At the r2SCAN meta-GGA level, monoclinic AsNa$_{2}$NbO$_{6}$ (C2/c) shows a hole mass 7° off the a-axis of 5.9 m_e, a hole effective mass along the b axis of 10 m_e and an effective mass of holes at 7° to the ab-plane normal of 32 m_e.
According to r2SCAN meta-GGA, monoclinic GeO$_{6}$Rb$_{4}$Si (Cm) has a hole mass 12° off the a-axis of 34 m_e.
At the r2SCAN meta-GGA level, trigonal Cs$_{3}$O$_{8}$Os$_{2}$Rb (P$\bar{3}$m1) shows an ab-plane hole mass of 22 m_e.
According to r2SCAN meta-GGA, monoclinic HoNaO$_{12}$P$_{4}$ (P2$_{1}$/c) has an effective hole mass along the ab-plane normal of 3.8 m_e and a hole effective mass along the b axis of 11 m_e.
According to r²SCAN+U, monoclinic Na$_{4}$Ni$_{5}$O$_{22}$P$_{6}$ (P2$_{1}$/c) has a c-axis hole mass m$_{h}$,c of 2.7 m_e and a hole effective mass along the b axis of 12 m_e.
At the r2SCAN meta-GGA level, triclinic AsCu$_{2}$KS$_{3}$ (P$\bar{1}$) shows a m* of holes at 24° from the normal to (100) of 0.65 m_e, a hole effective mass along a direction 7° from [10$\bar{1}$] of 1.7 m_e and a hole effective mass along the b axis of 7.5 m_e.
According to r²SCAN+rVV10, triclinic C$_{40}$H$_{28}$CuN$_{2}$O$_{6}$ (P$\bar{1}$) has a hole mass 8° off the a-axis of 28 m_e.
According to r²SCAN+rVV10, monoclinic Cd$_{2}$K$_{2}$SnTe$_{4}$ (C2/m) has a hole effective mass along the b axis of 0.31 m_e and a c-axis hole mass m$_{h}$,c of 0.56 m_e.
According to r2SCAN meta-GGA, monoclinic Li$_{2}$S$_{5}$Sr$_{2}$Zr (C2/m) has a hole effective mass along a direction 18° from [101] of 0.34 m_e, a [10$\bar{1}$] hole mass of 1.4 m_e and a hole effective mass along the b axis of 3.4 m_e.
According to r²SCAN+U, triclinic O$_{4}$TiV (P1) has a hole effective mass along a direction 19° from [1$\bar{1}$0] of 4.3 m_e, a hole effective mass along a direction 8° from [110] of 9.8 m_e and an effective mass of holes at 8° to the ab-plane normal of 19 m_e.
According to r2SCAN meta-GGA, monoclinic Ca$_{2}$Na$_{3}$NpS$_{6}$ (C2/m) has an effective hole mass along a direction tilted 2° from the c axis of 2.9 m_e, a hole effective mass along the b axis of 8.4 m_e and a m* of holes at 2° from the normal to (100) of 14 m_e.
At the r²SCAN+U level, monoclinic F$_{6}$LiNa$_{2}$V (P2$_{1}$/c) shows a hole effective mass along the b axis of 20 m_e and a hole effective mass along a direction 22° from [101] of 23 m_e.
According to r²SCAN+rVV10, Li3SbSe4 (I-42m) has an ab-plane hole mass of 1.3 m_e and a c-axis hole mass m$_{h}$,c of 1.0 m_e.
According to r²SCAN+rVV10, monoclinic AsS$_{2}$ (P2$_{1}$) has a hole effective mass along the b axis of 0.49 m_e, an effective mass of holes at 14° to the ab-plane normal of 1.4 m_e and a hole mass 14° off the a-axis of 3.2 m_e.
According to r2SCAN meta-GGA, trigonal H$_{6}$LaNaSr (P3) has an ab-plane hole mass of 14 m_e and a c-axis hole mass m$_{h}$,c of 0.95 m_e.
According to r2SCAN meta-GGA, Rb3YPu2O9 (P3m1) has an ab-plane hole mass of 15 m_e and a c-axis hole mass m$_{h}$,c of 7.2 m_e.